Calculated properties

| crystal | space group | system | method | remark | result | lab value |
|---|---|---|---|---|---|---|
| ordered Zn0.25Hg0.75S0.5Se0.5 | Fmm2, no. 42 | - | HSE06 | - | formation energy per atom -0.41 eV/atom | - |
| CrPtF6 | P-1, no. 2 | - | r²SCAN | - | V/N 12.2 A^3/atom | - |
| La2Ni4InSi3 | P-4m2, no. 115 | -3% uniaxial strain along [100] | PBEsol | - | N(E) within ~0.2 eV of E_F 0.710 states/eV per atom; E_strained − E_unstrained 5.732 meV/atom; axial stress under uniaxial loading (tensile positive) -3.352 GPa | - |
| BaCa2Sn4 | Immm, no. 71 | - | PBEsol | - | compression modulus 38 GPa | - |
| MgGeAl2In2Se8 | Cm, no. 8 | - | MACE-MPA-0 (machine-learned potential) | - | compression modulus 54 GPa | - |
| RuNi3Co2 | P3m1, no. 156 | - | PET-OMat-S (machine-learned potential) | - | V/N 11.5 A^3/atom | - |
| Rb2PdH6 | Fm-3m, no. 225 | -0.5% biaxial strain in the (001) plane | r²SCAN | doubtful | electron band mass 0.70 m_e | - |
| Sc6Al2O | Fm-3m, no. 225 | - | LDA | - | calculated E_gap 0.00 eV | - |
| Hf2Si (dihafnium silicide) | I4/mcm, no. 140 | - | r²SCAN | - | lattice constant a 6.559 angstrom; length of lattice vector c 5.169 angstrom; calculated density 11.50 g/cc; mean nearest-neighbour distance 2.723 angstrom; minimum nearest-neighbour distance for Hf 2.793 angstrom | a = 6.48, c = 5.21 Å (tetragonal), density = 11.7 g/cm³ (tetragonal, calculated from lattice constants) |
| SnAl2O4 | Cmcm, no. 63 | - | PBEsol | - | V/N 10.5 A^3/atom | - |
| In2Ga5As7 | R3m, no. 160 | - | r²SCAN | - | formation energy per atom -0.41 eV/atom | - |
| PdNiCu3 | C2/c, no. 15 | on the lattice of PdAuCu3 | HSE06 | - | calculated E_gap 0.00 eV | - |
| CaCuAsF | P4/nmm, no. 129 | +0.5% uniaxial strain along [100] | HSE06 | - | V/N 16.7 A^3/atom | - |
| C26H26Br2N2S3 | P-1, no. 2 | - | HSE06+D3(BJ) | - | calculated E_gap 1.55 eV | - |
| ordered In0.5Al0.5P0.5As0.5 | P3m1, no. 156 | - | HSE06 | - | calculated E_gap 1.60 eV | - |
| Sr2Pd3ZnGe4 | P-4m2, no. 115 | - | HSE12 | - | calculated E_gap 0.00 eV | - |
| Lu5CuSe6S2 | R3m, no. 160 | - | r²SCAN | - | V/N 25.9 A^3/atom | - |
| MgBi2O6 | Cmmm | - | MACE-MPA-0 (machine-learned potential) | - | frequency of the lowest Γ-point optical mode (negative values denote imaginary frequencies) 60.49 cm^-1 | - |
| SnTaMoS6 | P3m1, no. 156 | at 3 GPa | HSE06 | - | calculated E_gap 0.00 eV | - |
| Ti6Ge2Ta | P-62m, no. 189 | - | PBEsol | - | frequency of the lowest Γ-point optical mode (negative values denote imaginary frequencies) 75.42 cm^-1 | - |
| Cr2SnC | R3m | - | r2SCAN+rVV10 | - | magnetization M 1.19 μB/atom | - |
| LaCdPO | R-3m, no. 166 | - | TASK | - | hole effective mass m_h* harmonically averaged over directions 0.475 m_e | - |
| MgPbP2 | I-42d, no. 122 | +2.4% uniaxial strain along [001], other dimensions held | r²SCAN | - | onset of the high-absorption region (α ≥ 10/μm) 1.456 eV; reflectivity R(λ = 589 nm) 34.81 %; refractive index at 589 nm 3.118; absorption index k at 589 nm 1.475; refractive index at 193 nm 1.520; absorption index k at 193 nm 2.138 | - |
| Ag4Zn2TiGeS8 | C2, no. 5 | on the lattice of Ag4Zn2TiGeSe8 | LC-ωPBE | - | calculated E_g (direct) 7.428 eV | - |
| C8H18As2O4 | C2/m | - | rVV10 | - | frequency of the lowest Γ-point optical mode (negative values denote imaginary frequencies) -89.97 cm^-1 | - |
| ordered HgS0.5Se0.5 | R3m, no. 160 | R3m order with 38% unlike pairs | PBEsol | - | E − E(R3m order, 25% unlike pairs) 0.050 meV/atom | - |
| Li2CdSiTe4 | I-42m | - | GLLB-SC | - | calculated E_gap 2.33 eV | - |
| ordered Cs0.5K0.5ZnSb0.75P0.25 | Cm, no. 8 | +1.6% uniaxial strain along [001] | HSE06 | - | calculated E_gap 0.68 eV | - |
| MnRhCoGe | F-43m | - | LDA | without LO-TO splitting | highest-frequency Γ mode without LO–TO splitting 259 cm^-1 | - |
| ordered SnS0.5Se0.5 | R3m, no. 160 | on the lattice of Ge2SSe | rVV10 | - | N(E) within ~0.2 eV of E_F 0.210 states/eV per atom; mean magnitude of the group velocity on the Fermi surface 5.339 10⁵ m/s; shear modulus (VRH average) 16.45 GPa; polycrystalline Young's modulus (Hill) 44.37 GPa; elastic stiffness constant C11 66.77 GPa; elastic stiffness constant C12 40.04 GPa | - |
| ordered Hf0.5Zr1.5MoSi2 | Amm2, no. 38 | - | PET-OMAD-S (machine-learned potential) | - | V/N 16.6 A^3/atom | - |
| NbPt6Ga | P4/mmm | - | PBEsol | - | N(E) within ~0.2 eV of E_F 0.334 states/eV per atom; shear modulus (VRH average) 95.91 GPa; polycrystalline Young's modulus (Hill) 256.2 GPa; elastic stiffness constant C11 360.9 GPa; elastic stiffness constant C12 214.3 GPa; elastic stiffness constant C13 208.9 GPa | - |